Computed values

Task: estimate the MS1 result for Al3NPSb (P3m1).
Answer: mean atomic volume 19 Å³ per atom